Crystal	Space group	Case	Method	Result
trigonal CaGeSeO6	P312	-	SevenNet-l3i5 (machine-learned potential)	G_Hill 52.67 GPa; VRH Young's modulus 136.1 GPa; elastic stiffness constant C11 240.2 GPa; elastic stiffness constant C12 103.7 GPa; elastic stiffness constant C13 52.88 GPa; elastic stiffness constant C33 137.7 GPa
hexagonal YPd2Mg3 intermetallic	P6/mmm	-	MACE-MPA-0 (machine-learned potential)	G_Hill 30.47 GPa; VRH Young's modulus 78.76 GPa; elastic stiffness constant C11 92.89 GPa; elastic stiffness constant C12 43.30 GPa; elastic stiffness constant C13 46.63 GPa; elastic stiffness constant C33 113.8 GPa
triclinic GaAl5Sb5As	P1	-	PET-OMAD-S+D3(BJ) (machine-learned potential)	G_Hill 29.14 GPa; VRH Young's modulus 74.67 GPa; VRH Poisson's ratio 0.281; empirical-model Hv 4.400 GPa; v_L (polycrystal) 4.585 km s⁻¹; v_t (polycrystal) 2.530 km s⁻¹
monoclinic Ta5Cr2 intermetallic	C2/m	with the lattice vectors of Ta5Mo2	MACE-MPA-0 (machine-learned potential)	G_Hill 59.17 GPa; VRH Young's modulus 158.2 GPa; VRH Poisson's ratio 0.337; v_L (polycrystal) 4.179 km s⁻¹; v_t (polycrystal) 2.074 km s⁻¹; Debye temperature Θ_D from the average sound velocity 267.4 K
rhombohedral Ag6SbPS6	R3	-	PET-OMAD-S (machine-learned potential)	G_Hill 5.48 GPa; VRH Young's modulus 15.52 GPa; elastic stiffness constant C11 46.60 GPa; elastic stiffness constant C12 15.82 GPa; elastic stiffness constant C13 32.66 GPa; elastic stiffness constant C33 35.24 GPa
tetragonal hafnium titanium cobalt germanide (HfTiCo2Ge4)	P4mm	-	MACE-MPA-0 (machine-learned potential)	G_Hill 67.06 GPa; VRH Young's modulus 171.5 GPa; elastic stiffness constant C11 214.3 GPa; elastic stiffness constant C12 95.49 GPa; elastic stiffness constant C13 92.70 GPa; elastic stiffness constant C33 176.9 GPa
tetragonal VNb2Mn3 intermetallic	I4/mmm	-	MACE-MPA-0 (machine-learned potential)	G_Hill 77.20 GPa; VRH Young's modulus 209.0 GPa; elastic stiffness constant C11 333.2 GPa; elastic stiffness constant C12 213.8 GPa; elastic stiffness constant C13 164.8 GPa; elastic stiffness constant C33 388.9 GPa
tetragonal AlB4N5	I-4	-	GFN1-xTB (tight binding)	G_Hill 217.5 GPa; VRH Young's modulus 524.9 GPa; elastic stiffness constant C11 555.4 GPa; elastic stiffness constant C12 147.1 GPa; elastic stiffness constant C13 186.5 GPa